Simulation summary

## LaAg4Zn8 [C2/m], neutral Ag vacancy (site 1 of 2), 26-atom cell, from the pure elements
DFT (PBEsol) results
energy of formation: 0.86 eV

## TiIrRhIn [I$\bar{4}$m2, no. 119], Sc-for-Ti substitution ($\mathrm{Sc_{Ti}}$), 1 in every 8 substituted
DFT-LDA results
remark: doubtful: it includes the strain energy of another functional's geometry
substitutional energy: -0.38 eV